Simulation summary

crystal  symmetry  system  method  result
MgHfO3  R-3  neutral Mg-on-Hf antisite, 70-atom cell  DD-r2SCANH  calculated largest eigenvalue gap in the neighborhood of the Fermi level 5.266 eV; total magnetization of the cell 2 μ_B; largest atomic spin magnetic moment 0.467 μ_B
Ag2 O3  Fdd2  substitutional Mo impurity at the Ag site, 1 in 12  HSE06  calculated largest eigenvalue gap in the neighborhood of the Fermi level 1.173 eV; calculated HOMO-LUMO gap 0.000 eV